{"compound": "melt-quenched amorphous InGaZnO4 (quench rate 3 K/ps)", "system": "O atom (of a hydroxyl; neighbours Zn at 1.97 Å (which has 4 O), Zn at 1.99 Å (5 O); H at 0.972 Å; 0.97 Å from the defect) at interstitial H (charge +1; as a hydroxyl; nearest metals Zn at 2.4 Å, Zn at 2.5 Å, In at 2.7 Å, Ga at 2.7 Å and Zn at 2.8 Å), 1 eV broadening, energy scale calibrated to ZnO's measured peak", "method": "LAK with a full core hole on r2SCAN geometries", "remark": "such values missed their lab check; a learned potential made the glass; includes a lasting rearrangement of the glass", "oxygen K-edge XAS onset (0.25 Mb cross-section threshold) [eV]": 533.23, "intensity-weighted mean energy of the O K-edge absorption (528–548 eV) [eV]": 539.36, "X-ray absorption peak energy Ep (O K edge, 1st of 3 peaks) [eV]": 536.7, "energy of the 2nd of 3 maxima in the oxygen K-edge X-ray absorption spectrum [eV]": 541.5, "hν at O K-edge XAS peak 3 of 3 [eV]": 545.0}